Computed values

formula & symmetry & method & remark & highest-frequency Γ mode without LO–TO splitting [cm-1] \\
\hline
Ag6TaSb & P4/mmm, no. 123 & r2SCAN & without LO-TO splitting & 157 \\
Zn2Pb2SSe3 & R3m, no. 160 & MACE-MPA-0 (machine-learned potential) & without LO-TO splitting & 209 \\